Computed values

With DFT (r2SCAN), we obtain for BaRu2Ge2 in Fddd a product λ⟨ω²⟩ of EPC constant and mean square phonon frequency in r2SCAN, with any SOC correction of 70 meV², an ω_log (r2SCAN, with any SOC correction) of 13.6 meV and a thermodynamic critical magnetic field at 0 K of 0 mT. Calculations on ZrNi5B2 in Immm, no. 71 with DFT (r2SCAN) yield a product λ⟨ω²⟩ of EPC constant and mean square phonon frequency in r2SCAN, with any SOC correction of 235 meV², an ω_log (r2SCAN, with any SOC correction) of 24.6 meV and a pair-breaking current density in the absence of defects of 0.00 MA/cm². With DFT (r2SCAN), we obtain for Zr2CS MAX phase in P63/mmc, no. 194 a product λ⟨ω²⟩ of EPC constant and mean square phonon frequency in r2SCAN, with any SOC correction of 242 meV² and a logarithmic average phonon frequency ω_log of 30.5 meV. Calculations on CdI2-type TiTe2 with Eliashberg theory (on r²SCAN's linear response, with PBEsol's spin-orbit correction) yield a product λ⟨ω²⟩ of EPC constant and mean square phonon frequency in r2SCAN, with any SOC correction of 79 meV² and an ω_log (r2SCAN, with any SOC correction) of 14.0 meV. With DFT (r2SCAN), we obtain for Sc3Ni2Si3 in Cmcm a product λ⟨ω²⟩ of EPC constant and mean square phonon frequency in r2SCAN, with any SOC correction of 152 meV² and an ω_log (r2SCAN, with any SOC correction) of 21.8 meV. Calculations on Sc2Cu5Ga3 in Cmc21, no. 36 with DFT (r2SCAN) yield a product λ⟨ω²⟩ of EPC constant and mean square phonon frequency in r2SCAN, with any SOC correction of 83 meV², an ω_log (r2SCAN, with any SOC correction) of 11.4 meV and a thermodynamic critical magnetic field at 0 K of 0 mT. With DFT (r2SCAN), we obtain for Sc3GeS2 in Immm a product λ⟨ω²⟩ of EPC constant and mean square phonon frequency in r2SCAN, with any SOC correction of 182 meV² and an ω_log (r2SCAN, with any SOC correction) of 25.4 meV. With DFT (r2SCAN), we obtain for La5As4S in Immm, no. 71 a product λ⟨ω²⟩ of EPC constant and mean square phonon frequency in r2SCAN, with any SOC correction of 57 meV² and an ω_log (r2SCAN, with any SOC correction) of 16.6 meV. Calculations on Ba6Pd2Ag in P-31m, no. 162 with DFT (r2SCAN) yield a product λ⟨ω²⟩ of EPC constant and mean square phonon frequency in r2SCAN, with any SOC correction of 10 meV² and a logarithmic average phonon frequency ω_log of 5.9 meV. With Eliashberg theory (on r²SCAN's linear response, with PBEsol's spin-orbit correction), we obtain for La4Ir3Ge in Pmm2, no. 25 a product λ⟨ω²⟩ of EPC constant and mean square phonon frequency in r2SCAN, with any SOC correction of 52 meV² and an ω_log (r2SCAN, with any SOC correction) of 8.2 meV. Calculations on Sc3Se4 in Cmmm, no. 65 with DFT (r2SCAN) yield a product λ⟨ω²⟩ of EPC constant and mean square phonon frequency in r2SCAN, with any SOC correction of 116 meV² and a logarithmic average phonon frequency ω_log of 20.5 meV. Calculations on BaIn2Ge2 in P-3m1, no. 164 with DFT (r2SCAN) yield a product λ⟨ω²⟩ of EPC constant and mean square phonon frequency in r2SCAN, with any SOC correction of 25 meV² and an ω_log (r2SCAN, with any SOC correction) of 9.6 meV. Calculations on Sc5As4S in Immm, no. 71 with DFT (r2SCAN) yield a product λ⟨ω²⟩ of EPC constant and mean square phonon frequency in r2SCAN, with any SOC correction of 118 meV² and an ω_log (r2SCAN, with any SOC correction) of 24.9 meV. With DFT (r2SCAN), we obtain for Ti3CdC2 MAX phase a product λ⟨ω²⟩ of EPC constant and mean square phonon frequency in r2SCAN, with any SOC correction of 376 meV² and a logarithmic average phonon frequency ω_log of 29.0 meV. Calculations on In3SbTe2 in Immm with Eliashberg theory (on r²SCAN's linear response, with PBEsol's spin-orbit correction) yield a product λ⟨ω²⟩ of EPC constant and mean square phonon frequency in r2SCAN, with any SOC correction of 51 meV² and an ω_log (r2SCAN, with any SOC correction) of 9.6 meV. With DFT (r2SCAN), we obtain for Ti3Al2O in P4132, no. 213 a product λ⟨ω²⟩ of EPC constant and mean square phonon frequency in r2SCAN, with any SOC correction of 376 meV² and a logarithmic average phonon frequency ω_log of 30.7 meV.